DFT results

According to DFT (r2SCAN), PtRhCu2 [Cmmm] has an average DOS within approximately ±0.2 eV of the Fermi level of 1.359 states/eV per atom, a mean Fermi speed of 2.833 10⁵ m/s, a direction-averaged Drude plasma frequency of 6.108 eV and a ⟨ρλ⟩ (orientational average) of 6.052 10⁻¹⁶ Ω m².
At the DFT-PBEsol level, CoNi3Pt2 [P3m1] shows an average DOS within approximately ±0.2 eV of the Fermi level of 1.405 states/eV per atom, a spin polarization ratio near the Fermi energy of -64.56 %, a Hill-averaged shear modulus GH of 98.82 GPa, a Young's modulus (Voigt–Reuss–Hill average) of 261.3 GPa, a C11 of 435.9 GPa and a C12 of 180.7 GPa.